First-principles data

the reaction H2O* + O* → 2 OH* on Ni-terminated δ-Ni2Si(100) (axes b < a < c) precovered with 15.3 Si per nm² (slab area 1.05 × 10⁻¹⁴ cm² per cell) was studied in RPBE//rev-vdW-DF2 (remark: a lower minimum lies just before the saddle; the top lies below the separated reactants or products), where its activation barrier from the separately adsorbed reactants equals -0.09 eV.
the reaction ScI3* + SiH3* → ScI2* + SiH3I* on Sc/Si-terminated ScSi(010) (axes c < a < b) was studied in RPBE//rev-vdW-DF2 (remark: the barrier may be too low, as DFT didn't follow the whole path; the path's real top is probably higher; only an estimate, as no saddle converged; the top lies below the separated reactants or products), where its activation barrier from the separately adsorbed reactants equals 1.34 eV.
Within optB88-vdW//rev-vdW-DF2, the reaction SiH4* + Br* → SiH3* + HBr* on Si-terminated hexagonal MoSi2(10-11) (remark: the same calculation in rev-vdW-DF2 missed its lab check; the surface itself rearranges) is found to have an activation barrier from the separately adsorbed reactants of 1.81 eV.
Within rev-vdW-DF2, the reaction Ni(dmap)2* + H* → Ni(dmap)* + Hdmap* on Ni/Si-terminated NiSi(111) precovered with 2.6 H per nm² (1.54 nm² cell, Hdmap: 1-dimethylamino-2-propanol, dmap: 1-dimethylamino-2-propoxide) (remark: this method missed its lab check on clean surfaces' barriers; the layer rearranges into a higher form than its reference, and a lower one may exist; the barrier may be far too high, as the path may not begin at the reactant's lowest pose; the barrier may be too low, as DFT didn't follow the whole path) is found to have an activation barrier from the separately adsorbed reactants of 2.44 eV.
Within r2SCAN+rVV10//rev-vdW-DF2, MoO2Cl2* + H* → MoO2Cl* + HCl* on Mo3Si(110) (Si termination, precovered with 14.8 H per nm²) (slab area 1.35 × 10⁻¹⁴ cm² per cell) (remark: the same calculation in rev-vdW-DF2 missed its lab check on clean surfaces' barriers; the layer rearranges into a higher form than its reference, and a lower one may exist; an adsorbed state may be short-lived) is found to have an activation barrier from the separately adsorbed reactants of 1.07 eV.
the reaction Ti(N(CH3)2)2Cl2* + H* → Ti(N(CH3)2)2Cl* + HCl* on Al-terminated γ-TiAl(110) precovered with 6.6 H per nm² (slab area 1.37 × 10⁻¹⁴ cm² per cell) was studied in rev-vdW-DF2 (remark: this method missed its lab check on clean surfaces' barriers; the layer rearranges into a lower form than its reference; the layer has a lower arrangement that the search missed; only an estimate, as no saddle converged), where its activation barrier from the separately adsorbed reactants equals 2.05 eV.
*CH2CH + *O → *CH2C + *OH on Rh(100) was studied in r2SCAN+rVV10//rev-vdW-DF2 (remark: the same calculation in rev-vdW-DF2 missed its lab check), where its activation barrier from the separately adsorbed reactants equals 1.04 eV.
Within optB88-vdW//rev-vdW-DF2, the surface step MoCl4* + SiCl3* → MoCl3* + SiCl4* on the silicon-terminated (110) face of Mo5Si3 (remark: the same calculation in rev-vdW-DF2 missed its lab check; a bond is so stretched that an adsorbate may be little more than its pieces; close to its periodic image, so may depend on the cell's size; the barrier may be far too high, as the path may not begin at the reactant's lowest pose; the path's real top is probably higher; only an estimate, as no saddle converged) is found to have an activation barrier from the separately adsorbed reactants of 1.93 eV.